Crystal	Space group	Method	Result
hexagonal magnesium manganese vanadium telluride MgMnVTe3	P-6c2, no. 188	r²SCAN+rVV10	stabilisation energy of non-collinear magnetic order with respect to the lowest-energy collinear order 0.0 meV per magnetic atom; non-collinear energy gain ΔE at fixed cell and atomic positions 0.0 meV per magnetic atom; energy gain of noncoplanar order over the lowest coplanar or collinear state 0.0 meV per magnetic atom; E(trial's own order) − E(lowest order found, collinear or not) 0.0 meV per magnetic atom; net magnetization per magnetic atom after relaxation of the spin directions 0.00 Bohr magnetons; magnetisation with non-collinear order allowed 0.00 T
trigonal beryllium manganese sulfide BeMn4S5	P3m1, no. 156	DFT-r2SCAN	stabilisation energy of non-collinear magnetic order with respect to the lowest-energy collinear order 1.6 meV per magnetic atom; non-collinear energy gain ΔE at fixed cell and atomic positions 1.8 meV per magnetic atom; E(trial's own order) − E(lowest order found, collinear or not) 1.6 meV per magnetic atom; energy of the FM state above the lowest magnetic order (collinear or noncollinear) 204 meV per magnetic atom
FePO4	Cc	r²SCAN+U	stabilisation energy of non-collinear magnetic order with respect to the lowest-energy collinear order 0.0 meV per magnetic atom; non-collinear energy gain ΔE at fixed cell and atomic positions 0.0 meV per magnetic atom; energy gain of noncoplanar order over the lowest coplanar or collinear state 0.0 meV per magnetic atom; E(trial's own order) − E(lowest order found, collinear or not) 0.0 meV per magnetic atom; net magnetization per magnetic atom after relaxation of the spin directions 0.00 Bohr magnetons; magnetisation with non-collinear order allowed 0.00 T
antiperovskite Mn3IrN	Pm-3m, no. 221	DFT-r2SCAN	stabilisation energy of non-collinear magnetic order with respect to the lowest-energy collinear order 0.0 meV per magnetic atom; non-collinear energy gain ΔE at fixed cell and atomic positions 0.0 meV per magnetic atom; energy gain of noncoplanar order over the lowest coplanar or collinear state 0.0 meV per magnetic atom; E(trial's own order) − E(lowest order found, collinear or not) 29.9 meV per magnetic atom; net magnetization per magnetic atom after relaxation of the spin directions 0.00 Bohr magnetons; magnetisation with non-collinear order allowed 0.00 T
cubic iron zinc nitride Fe12ZnN4	Im-3, no. 204	DFT-r2SCAN	stabilisation energy of non-collinear magnetic order with respect to the lowest-energy collinear order 0.0 meV per magnetic atom; non-collinear energy gain ΔE at fixed cell and atomic positions 0.0 meV per magnetic atom; energy gain of noncoplanar order over the lowest coplanar or collinear state 0.0 meV per magnetic atom; E(trial's own order) − E(lowest order found, collinear or not) 0.0 meV per magnetic atom; net magnetization per magnetic atom after relaxation of the spin directions 0.97 Bohr magnetons; magnetisation with non-collinear order allowed 0.73 T
BaMn3O4	I-42m	r²SCAN+U	stabilisation energy of non-collinear magnetic order with respect to the lowest-energy collinear order 4.5 meV per magnetic atom; non-collinear energy gain ΔE at fixed cell and atomic positions 4.2 meV per magnetic atom; energy gain of noncoplanar order over the lowest coplanar or collinear state 0.0 meV per magnetic atom; E(trial's own order) − E(lowest order found, collinear or not) 4.5 meV per magnetic atom; angle between the nearest non-collinear spins 131 °; net magnetization per magnetic atom after relaxation of the spin directions 0.53 Bohr magnetons
cubic Ir-Mn-Al compound Ir2MnAl	Pm-3m, no. 221	DFT-r2SCAN	stabilisation energy of non-collinear magnetic order with respect to the lowest-energy collinear order 0.0 meV per magnetic atom; non-collinear energy gain ΔE at fixed cell and atomic positions 2.2 meV per magnetic atom; energy gain of noncoplanar order over the lowest coplanar or collinear state 0.0 meV per magnetic atom; E(trial's own order) − E(lowest order found, collinear or not) 0.0 meV per magnetic atom; net magnetization per magnetic atom after relaxation of the spin directions 0.00 Bohr magnetons; magnetisation with non-collinear order allowed 0.00 T
hexagonal Mn2P	-	DFT-r2SCAN	stabilisation energy of non-collinear magnetic order with respect to the lowest-energy collinear order 12.1 meV per magnetic atom; non-collinear energy gain ΔE at fixed cell and atomic positions 18.1 meV per magnetic atom; E(trial's own order) − E(lowest order found, collinear or not) 12.1 meV per magnetic atom; energy of the FM state above the lowest magnetic order (collinear or noncollinear) 38 meV per magnetic atom
monoclinic cesium cobalt chromium sulfide Cs2CoCrS4	C2/m, no. 12	r²SCAN+rVV10	stabilisation energy of non-collinear magnetic order with respect to the lowest-energy collinear order 0.0 meV per magnetic atom; non-collinear energy gain ΔE at fixed cell and atomic positions 0.0 meV per magnetic atom; energy gain of noncoplanar order over the lowest coplanar or collinear state 0.0 meV per magnetic atom; E(trial's own order) − E(lowest order found, collinear or not) 0.0 meV per magnetic atom; net magnetization per magnetic atom after relaxation of the spin directions 0.00 Bohr magnetons; magnetisation with non-collinear order allowed 0.00 T